Computed values

Crystal	Case	Theory	Remark	Result
gaseous Ni(NH2NH)(tmeda)Cl	tmeda: tetramethylethylenediamine	ωB97M-V//ωB97X-D3(BJ)	a ground state's spin is unsure	ground-state spin degeneracy 2S+1 3
gaseous AsBr2⁻	anion of: arsenic dibromide	ωB97M-V//ωB97X-D3(BJ)	a ground state's spin is unsure	spin degeneracy of the electronic ground state 1
gaseous CoH(CO)3⁺	cation of: tricarbonylhydridocobalt	ωB97M-V//ωB97X-D3(BJ)	-	spin degeneracy of the electronic ground state 2
gaseous TaCl3(NMe2)⁺	cation of: trichloro(dimethylamido)tantalum	ωB97M-V//ωB97X-D3(BJ)	-	spin degeneracy of the electronic ground state 1
gaseous MoCp(CO)⁻	anion of: carbonyl(cyclopentadienyl)molybdenum	ωB97M-V//ωB97X-D3(BJ)	a ground state's spin is unsure	spin degeneracy of the electronic ground state 5
gaseous NiOCl⁺	rearranged, cation of: chlorooxonickel	ωB97M-V//ωB97X-D3(BJ)	spin-contaminated; lacks the spin-orbit correction	spin degeneracy of the electronic ground state 1
gaseous IrHCl2⁺	cation of: dichlorohydridoiridium	ωB97M-V//ωB97X-D3(BJ)	-	spin degeneracy of the electronic ground state 4
gaseous Rh(MeCp)(C2H4)2	-	ωB97M-V//PBE0-D3(BJ)	-	ground-spin-state multiplicity 1
gaseous Cu(dmp)	dmp: 3-dimethylaminopropyl	ωB97M-V//PBE0-D3(BJ)	-	ground-spin-state multiplicity 1
gaseous WO(NMe2)⁺	cation of: (dimethylamido)oxotungsten	ωB97M-V//ωB97X-D3(BJ)	a ground state's spin is unsure; spin-contaminated	spin degeneracy of the electronic ground state 1
gaseous CoCl2(NHMe2)	name: dichloro(dimethylamine)cobalt	ωB97M-V//ωB97X-D3(BJ)	-	spin degeneracy of the electronic ground state 4
gaseous Ir(hfac)(CO)⁺	cation of: carbonyl(hexafluoroacetylacetonato)iridium	ωB97M-V//ωB97X-D3(BJ)	-	spin degeneracy of the electronic ground state 2
gaseous PtCpMe3	-	ωB97M-V//PBE0-D3(BJ)	-	ground-spin-state multiplicity 1
gaseous WO2(OMe)⁺	cation of: methoxodioxotungsten	ωB97M-V//ωB97X-D3(BJ)	-	spin degeneracy of the electronic ground state 1
gaseous W(O)Me⁻	anion of: methyloxotungsten	ωB97M-V//ωB97X-D3(BJ)	-	spin degeneracy of the electronic ground state 3
gaseous TiF(NMe2)	name: (dimethylamido)fluorotitanium	ωB97M-V//ωB97X-D3(BJ)	-	spin degeneracy of the electronic ground state 3
gaseous As(OH)	-	ωB97M-V//PBE0-D3(BJ)	-	ground-spin-state multiplicity 3
gaseous TiMeCl2⁻	anion of: dichloro(methyl)titanium	ωB97M-V//ωB97X-D3(BJ)	-	spin degeneracy of the electronic ground state 3
gaseous Rh(hfac)3	hfac: hexafluoroacetylacetonato	ωB97M-V//PBE0-D3(BJ)	-	ground-spin-state multiplicity 1
gaseous Mo(EtCp)(NO)⁻	anion of: (ethylcyclopentadienyl)(nitrosyl)molybdenum	ωB97M-V//ωB97X-D3(BJ)	-	spin degeneracy of the electronic ground state 4
gaseous TiF	-	ωB97M-V//PBE0-D3(BJ)	-	ground-spin-state multiplicity 4
gaseous ReBr2⁺	cation of: rhenium dibromide	ωB97M-V//ωB97X-D3(BJ)	-	spin degeneracy of the electronic ground state 5
gaseous HfMe⁺	cation of: methylhafnium	ωB97M-V//ωB97X-D3(BJ)	spin-contaminated	spin degeneracy of the electronic ground state 1
gaseous Ni(dmap)2	dmap: 1-dimethylamino-2-propoxide	ωB97M-V//ωB97X-D3(BJ)	-	ground-state spin degeneracy 2S+1 1
gaseous NbMe⁺	cation of: methylniobium	ωB97M-V//ωB97X-D3(BJ)	-	spin degeneracy of the electronic ground state 4
gaseous TiCpBr2⁻	anion of: dibromo(cyclopentadienyl)titanium	ωB97M-V//ωB97X-D3(BJ)	-	spin degeneracy of the electronic ground state 3
gaseous Ga(NCO)2⁻	anion of: bis(isocyanato)gallium	ωB97M-V//ωB97X-D3(BJ)	-	spin degeneracy of the electronic ground state 1
gaseous RhCp(cod)	cod: 1,5-cyclooctadiene	ωB97M-V//PBE0-D3(BJ)	-	ground-spin-state multiplicity 1
gaseous TaI4⁻	anion of: tantalum tetraiodide	ωB97M-V//ωB97X-D3(BJ)	-	spin degeneracy of the electronic ground state 3
gaseous Ir(OMe)2⁻	anion of: dimethoxoiridium	ωB97M-V//ωB97X-D3(BJ)	-	spin degeneracy of the electronic ground state 3
gaseous OsF6⁺	cation of: osmium hexafluoride	ωB97M-V//ωB97X-D3(BJ)	-	spin degeneracy of the electronic ground state 2
gaseous GeMe(vinyl)	name: methyl(vinyl)germanium	ωB97M-V//ωB97X-D3(BJ)	-	spin degeneracy of the electronic ground state 1